When S2Se2VW [#156] ((0001) in-plane biaxial strain of +3%, no out-of-plane cell relaxation) is calculated with DFT-LDA, the net magnetic moment μ is 0.10 μB per atom.
When CoNi3W8 [Pm-3m] is calculated with DFT (PBE), the net magnetic moment μ is 0.19 μB per atom.